## GaTaO4 [Immm]
HSE06 results
E_f: -2.47 eV per atom

## C13H6Te12 [P-1, No. 2]
HSE06+D3(BJ) results
remark: doubtful
theoretical band-gap energy: 0.22 eV

## BaCaAl4O8 [Pm]
r2SCAN results
atomic volume: 11.3 Å^3/atom

## Rh2O3(II)-type In2O3, +3.6% shear deformation between [001] and [010]
r2SCAN results
average electron effective mass: 0.17 m_e
experiment: unstrained In2O3 (Ia-3): electron mass 0.3 m_e (density-of-states)

## CaGa2Se2Te2 [Cccm]
B3LYP results
theoretical band-gap energy: 2.11 eV

## AgAu6In2 [C2/m, No. 12]
LDA results
remark: doubtful: it includes the strain energy of another functional's geometry
E_f: -0.11 eV per atom

## AuCuV10 [C2/m, No. 12], +1.5% shear deformation between [010] and [100]
r2SCAN+SOC results
D(E) averaged from about 0.4 eV below to about 0.4 eV above E_F: 1.016 states/eV per atom

## SbSeTeTl [R3m, No. 160]
r2SCAN results
atomic volume: 31.6 Å^3/atom

## Co2Hf3Ni3 [P-62m, No. 189]
r2SCAN results
D(E) averaged from about 0.2 eV below to about 0.2 eV above E_F: 0.668 states/eV per atom

## CLa2Mn2Si2 [C2/m, No. 12]
PBEsol results
atomic volume: 17.5 Å^3/atom

## Pb4Se3SnTe2 [I4mm, No. 107], -1% (001) biaxial strain
r2SCAN results
total energy per atom referenced to zero strain: 2.555 meV/atom
average in-plane stress (tensile positive): -1.300 GPa

## NbS [P4/nmm, No. 129]
PBEsol results
remark: doubtful
average v_F: 4.642 10⁵ m/s

## HfS3Se3Zr2 [Cm, No. 8], +1.6% (001) biaxial strain
r2SCAN+D3(BJ) results
longest center-to-vertex distance in the Zr coordination polyhedron: 2.706 angstrom
perpendicular strain ε_⊥ along the (001) normal: -0.758 %

## Cu3FeTa4 [P4/mmm, No. 123]
PBEsol results
remark: without LO-TO splitting
ω_max(Γ): 215 cm⁻¹

## Hf2O8TiZr [P-42m, No. 111]
LDA results
remark: doubtful
average electron effective mass: 1.84 m_e

## Ba3Ce4O9 [R3, No. 146]
MACE-MPA-0 (machine-learned potential) results
wavenumber of the lowest-lying optical phonon at the Brillouin zone centre (negative if imaginary): 44.34 cm⁻¹